Crystal & Space group & System & Method & Remark & E$_f$ [eV per atom] & lab value \\
\hline
Ba$_3$SrTaNbO$_9$ & P3m1 & - & MACE-MPA-0+D3(BJ) (machine-learned potential) & - & -3.13 & - \\
YScCl$_6$ & R3 & - & PET-OMAD-S+D3(BJ) (machine-learned potential) & - & -2.33 & - \\
HfZrTi$_2$Se$_8$ & P2/m & two-dimensional structure, layer number N = 1 & PBE+D3(BJ) & - & -1.09 & - \\
PdPtAs$_4$ & P$\bar{1}$ & - & PBEsol & - & -0.31 & - \\
Na2SiO3 & Cmc21 & - & PBEsol & - & -2.41 & formation enthalpy = -363 kcal/mol (298 K) \\
Hf3Ti2SiC6 & P31m & - & LDA & - & -0.36 & - \\
Na$_3$Li$_3$Bi$_2$ & P$\bar{6}$m2 & - & MACE-MPA-0 (machine-learned potential) & - & -0.39 & - \\
PtNiSi$_2$ & Pmc2$_1$ & - & PBE+rVV10L & doubtful: it includes the strain energy of another functional's geometry & -0.60 & - \\
TiWGe2Si2 & C2 & - & PBEsol & - & -0.35 & - \\
ZrTiO$_4$ & Pc & - & LDA & - & -3.63 & ZrTiO4 (Pbcn): formation enthalpy = -2024.1 kJ/mol (298 K) \\
InGa$_5$P$_3$As$_3$ & Cm & - & rSCAN & doubtful: it includes the strain energy of another functional's geometry & -0.45 & - \\
In$_2$Ga$_3$As$_3$Sb$_2$ & R3m & - & LDA & - & -0.12 & - \\